Within PBE0-D3(BJ)//ωB97X-D3(BJ), the gas-phase abstraction Ru(C6H6)(chd) + OH → Ru(cyclo[CH2CHCHCHCHCH])(C6H6) + H2O (chd: 1,3-cyclohexadiene) (remark: the same calculation in ωB97M-V missed its lab check on activation energies; part of the path wasn't followed, so the barrier may be higher) is found to have an enthalpy of the doublet transition state relative to the separated reactants at 298 K of -69.5 kJ mol⁻¹.
a single N-for-O substitution in an amorphous oxide with cation composition In:Ga:Zn = 3:1:1 (at an O position whose bonds to In were 2.10, 2.18, 2.23 and 2.40 Å long before the defect was created) was studied in HSE06 (remark: a learned potential made the glass; not checked against measurements, and a related check on crystals missed; one site in one model), where its reaction energy ΔE for V_O (charge 0) + ½N2 → filled site (charge -1) with EF at the conduction band minimum (negative if favourable) equals 0.13 eV and its reaction energy ΔE for V_O (charge +2) + ½N2 → filled site (charge -1) with EF at the conduction band minimum (negative if favourable) equals 0.60 eV.